Computed values

Q: What does r2SCAN+rVV10 give for Ag2KCsTe2 (P-3m1)?
A: The average volume per atom is 33.6 Å^3/atom.

Task: estimate the r2SCAN+U result for Nb2Fe2O7 (Imm2).
Answer: maximum local moment m_max 3.36 μ_B, magnetisation μ_0M 0.00 T and energy change from FM to the most stable non-FM ordering -55 meV per magnetic atom

Q: What does r2SCAN give for Cu2YC2 (I4/mmm)?
A: The calculated density is 5.61 g cm⁻³, the energy relative to the most stable decomposition products is 372 meV atom⁻¹, the cohesive energy is 5.30 eV per atom and the density of states at the Fermi level is 0.42 per eV per atom.

Q: What does PBEsol give for HfNaRbF6 (P4/nmm)?
A: The ΔE_f is -3.41 eV per atom.

Task: estimate the r2SCAN+U result for VPbF6 (Fm-3m).
Answer: ΔE_f -2.85 eV per atom

Task: estimate the HSE06+D3 result for niobium(V) bromide (P-1).
Answer: magnetization M 0.00 μB per atom

Q: What does r2SCAN give for ZnCoFeNb (F-43m)?
A: The shear modulus is 84 GPa and the E-modulus is 214 GPa.

Task: estimate the r2SCAN result for TlIF6 (P1).
Answer: ΔE_f -1.73 eV per atom

Q: What does PBE give for TaMn2Si (Fm-3m)?
A: The magnetization M is 0.24 μB per atom.

Task: estimate the r2SCAN+rVV10 result for NaCs2SbF6 (P4/nmm).
Answer: shear modulus 10 GPa and E-modulus 26 GPa

Task: estimate the HSE06 result for HfThN3 (Pbam).
Answer: calculated minimum direct energy gap 1.77 eV

Task: estimate the HSE06 result for Cs5Sc3Sb2Te10 (C2/m).
Answer: calculated minimum direct energy gap 1.68 eV

Task: estimate the r2SCAN result for FeLiRb2F6 (Fm-3m).
Answer: calculated minimum direct energy gap 2.73 eV

Task: estimate the r2SCAN result for monoclinic molybdenum(IV) oxide.
Answer: minimum plasma frequency over all directions 1.80 eV, max. eigenvalue of the ω_p tensor 2.80 eV, v_F (rms) 4.01 10⁵ m/s, resistivity–MFP product 33.4 10⁻¹⁶ Ω m², best-axis resistivity scaling figure of merit ρ_0 × λ 25.3 10⁻¹⁶ Ω m² and resistivity × electron MFP, worst axis 58.1 10⁻¹⁶ Ω m²

Q: What does r2SCAN+rVV10 give for AgAlTe2 (I-42d)?
A: The ΔE_f is -0.40 eV per atom.

Task: estimate the r2SCAN result for CdMgP8 (P-1).
Answer: magnetization M 0.00 μB per atom

Task: estimate the r2SCAN result for Bi2MnLi2 (Ibam).
Answer: calculated density 6.54 g cm⁻³, energy relative to the most stable decomposition products 165 meV atom⁻¹, cohesive energy 2.40 eV per atom and density of states at the Fermi level 0.28 per eV per atom

Task: estimate the PBE result for Cr2GeC MAX phase (P63/mmc).
Answer: ΔE_f -0.09 eV per atom

Q: What does r2SCAN+U give for Sr2Ca2Mn3O9 (Imm2)?
A: The ΔE_f is -2.64 eV per atom.

Task: estimate the an optimally tuned hybrid (PBE-based, with a spin-orbit correction) result for BIBO (C2).
Answer: calculated difference between the minimum direct gap and the fundamental gap with the optimally tuned hybrid functional 0.40 eV

Q: What does HSE06 give for MnCuLiSe2 (I-4)?
A: The calculated minimum direct energy gap is 2.35 eV and the calculated density is 4.52 g cm⁻³.

Task: estimate the the RPA on formation and cohesion (on PBEsol's orbitals) result for L12 PbPt3 (Pm-3m).
Answer: ACFDT-RPA formation energy -0.17 eV per atom

Q: What does HSE06 give for TcP3 (Pnma)?
A: The calculated band gap is 0.94 eV.

Q: What does r2SCAN+U give for FeNiRb2O4 (P222_1)?
A: The magnetization M is 0.00 μB per atom.

Q: What does PBE give for titanium trisulphide (P2_1/m)?
A: The magnetization M is 0.00 μB per atom.

Task: estimate the G0W0@r2SCAN (with r2SCAN's spin-orbit coupling added) result for rubidium hexafluorotantalate(V) (R-3).
Answer: calculated direct QP gap (G₀W₀+SOC) 11.12 eV and calculated offset of the smallest direct gap above the band gap in G0W0 with SOC 0.02 eV

Q: What does a test of r2SCAN+U's magnetic order (no splitting calculated) give for Li3CoMnO5 (C2/m)?
A: The HSE06 mean altermagnetic band splitting is 0.000 eV.

Task: estimate the r2SCAN result for KNaZnO2 (C2/c).
Answer: K_0 62 GPa

Task: estimate the diffusion Monte Carlo on cohesion (with LDA's fixed nodes) result for paratellurite (tellurium(IV) oxide).
Answer: DMC atomization energy per atom 3.54 eV per atom
As measured, TeO2 (P41212) has a cohesive energy of 3.57 eV per atom (heats of formation).

Task: estimate the r2SCAN result for SnCdCs2 (Cmcm).
Answer: calculated density 4.41 g cm⁻³, energy relative to the most stable decomposition products -57 meV atom⁻¹ and cohesive energy 1.72 eV per atom

Q: What does r2SCAN give for CuMgLi (I4mm)?
A: The average volume per atom is 15.5 Å^3/atom.

Q: What does LDA give for ZrTa2ReOs2 (P4/mmm) (compare: mixture)?
A: The LDA-calculated energy gap is 0.00 eV.